{"compound": "MgAgCl3", "space_group": "R-3, #148", "method": "HSE06 hybrid DFT", "theoretical largest eigenvalue gap in the neighborhood of the Fermi level [eV]": 4.548, "theoretical energy gap between occupied and unoccupied states [eV]": 4.548}
{"compound": "Ba2CaPbTi4O12", "space_group": "Fmm2", "method": "LDA+U", "electron effective mass [m_0]": 0.86}